Simulation summary

monoclinic ScHf3S6(10-1) surface in C2/m, no. 12; PBEsol; surface energy γ: 0.63 J/m2
monoclinic FeNbTe3 in P21/m, no. 11; r2SCAN+rVV10; mass density: 6.59 g cm⁻³; signed distance to the hull of all other phases (positive above): 6 meV per atom; cohesion energy: 4.21 eV/atom
triclinic Rb2MgWO2(AsO4)2 in P1, no. 1; HSE06; theoretical bandgap: 4.73 eV
cubic GdMgCu4 in F-43m, no. 216; r2SCAN; maximum local moment m_max: 7.12 Bohr magnetons; saturation magnetization: 0.00 T; absolute spin polarisation at the Fermi level: 0.00 %; energy by which FM order is favored over the best competing order: -22 meV per magnetic atom
Ag2CuPS4 in Pmn21; r2SCAN; rigidity modulus: 20 GPa; modulus of elasticity in tension: 55 GPa
trigonal Bi3Te2S in P-3m1, no. 164, Mg interstitial (Mg_i); the study of a defect (r2SCAN+rVV10, against HSE06's band edges); defect formation energy (DFE) with E_F at the center of the band gap, under defect-favoring growth conditions: 1.19 eV; interstitial formation energy at mid-gap (elemental reference): -1.46 eV
AgCuInGaTe4 in I-4; r2SCAN; bulk elastic modulus: 48 GPa
rhombohedral Au8Zn2Sb in R-3c, no. 167; r2SCAN; net spin moment: 0.00 μB per atom
triclinic La16MgNi7Ir8O48 in P-1, no. 2; r2SCAN+U; mass density: 8.28 g cm⁻³; signed distance to the hull of all other phases (positive above): 1 meV per atom
Ag4TeSe2 in P1, (01-1) surface; r2SCAN+rVV10; surface energy γ: 0.49 J/m2
rhombohedral Zr3NbC4(01-18) surface in R-3m, no. 166, slab: large; r2SCAN; energy of oxygen adsorption with the regularized-restored SCAN (r²SCAN) functional: -0.27 eV
tetragonal potassium tetrabromopalladate(II) in P4/mmm, no. 123; r2SCAN+rVV10; rigidity modulus: 9 GPa; modulus of elasticity in tension: 22 GPa
monoclinic WTeSe in C2/m, no. 12; r2SCAN+rVV10; energy barrier for interlayer sliding: 1.58 meV/Å²; energy barrier for interlayer sliding at the more resistant gap if two exist: 1.58 meV/Å²
rhombohedral Sc4S in R-3m, no. 166; r2SCAN; mass density: 3.08 g cm⁻³; signed distance to the hull of all other phases (positive above): 63 meV per atom; cohesion energy: 4.60 eV/atom; DOS at the Fermi level: 0.71 per eV per atom
cubic TiCoBi in F-43m, no. 216; r2SCAN+rVV10; mass density: 9.87 g cm⁻³; signed distance to the hull of all other phases (positive above): -6 meV per atom; cohesion energy: 4.41 eV/atom
LaSc3Te6 in P21/c; r2SCAN+rVV10; rigidity modulus: 25 GPa; modulus of elasticity in tension: 63 GPa
monoclinic ordered AgIn0.5Ga0.5TeSe in C2, no. 5; r2SCAN; net spin moment: 0.00 μB per atom
orthorhombic ScZr2N3 in Immm, no. 71; RPBE; ΔE_N (RPBE): 0.90 eV
triclinic La7InAl7TiO24 in P1, no. 1; r2SCANh; mean atomic volume: 11.2 A^3/atom
hexagonal Pd5AuIn3(21-30) surface in P63/mcm, no. 193; r2SCAN; surface energy γ: 1.27 J/m2
rhombohedral MoCr7 in R-3m, no. 166; PBEsol; bulk elastic modulus: 278 GPa
tetragonal Ba4Nb3O10(001) surface in I4/mmm, no. 139; the study of adsorption in HSE06+D4 (starting from r2SCAN's structures); energy of adsorption of hydrogen from D4-corrected HSE06: -0.15 eV
orthorhombic Ba2MgAsP in Cmc21, no. 36; derived from a search for surface states (r2SCAN); semi-local surface gap normalised to the bulk value, E_g,surf/E_g,bulk: 100 %
Zr5BN4 in I4/m; r2SCAN (remark: −2.32 eV on another face); energy of fluorine adsorption with the regularized-restored SCAN (r²SCAN) functional: -2.048 eV